Calculations on Al on C's site next to interstitial C in C (Fd-3m) with HSE06 yield a (0/−1) thermodynamic transition level above the valence band edge of 2.50 eV, a (0/−1) thermodynamic transition level below the conduction band edge of 2.81 eV, a (−1/−2) thermodynamic transition level above the valence band edge of 3.97 eV and a (−1/−2) thermodynamic transition level below the conduction band edge of 1.33 eV. With HSE06, we obtain for B on Ge's site in α-quartz GeO2 (P3121) (remark: the host may rearrange around B_Ge(+1)) a (+1/0) thermodynamic transition level above the valence band edge of 0.43 eV and a (+1/0) thermodynamic transition level below the conduction band edge of 5.04 eV. With r2SCAN with HSE06 band edges, we obtain for interstitial O in La2WO6 (Pmn21) (remark: further charges may be stable) a (0/−1) thermodynamic transition level above the valence band edge of 1.74 eV, a (0/−1) thermodynamic transition level below the conduction band edge of 2.60 eV, a (−1/−2) thermodynamic transition level above the valence band edge of 1.94 eV and a (−1/−2) thermodynamic transition level below the conduction band edge of 2.40 eV. With HSE06, we obtain for Dy on Ba's site in Ba2DySbO6 (Fm-3m) (remark: 4f levels left out) a (+1/−1) thermodynamic transition level above the valence band edge of 4.22 eV, a (+1/−1) thermodynamic transition level below the conduction band edge of 1.42 eV, a (−1/−3) thermodynamic transition level above the valence band edge of 4.51 eV and a (−1/−3) thermodynamic transition level below the conduction band edge of 1.13 eV. With HSE06, we obtain for a hydrogen interstitial in cesium fluoroborate (Pnma) a (+1/−1) thermodynamic transition level above the valence band edge of 6.42 eV and a (+1/−1) thermodynamic transition level below the conduction band edge of 3.62 eV. Calculations on the complex formed by a fluorine interstitial and a hydrogen interstitial in monoclinic zirconium oxide with HSE06 (remark: F_i–H_i can rearrange into a lower defect) yield a (+1/0) thermodynamic transition level above the valence band edge of 0.93 eV, a (+1/0) thermodynamic transition level below the conduction band edge of 4.27 eV, a (0/−2) thermodynamic transition level above the valence band edge of 4.36 eV and a (0/−2) thermodynamic transition level below the conduction band edge of 0.85 eV. Calculations on neodymium incorporated on the strontium sublattice in SrZr4As6O24 (R-3) with HSE06 (remark: 4f levels left out) yield a (+1/−1) thermodynamic transition level above the valence band edge of 4.05 eV and a (+1/−1) thermodynamic transition level below the conduction band edge of 2.36 eV. With DD-RSH-CAM, we obtain for a zinc-site vacancy in Sn2ZnMgAs4 (I-4) a (0/−2) thermodynamic transition level above the valence band edge of 0.48 eV and a (0/−2) thermodynamic transition level below the conduction band edge of 0.63 eV.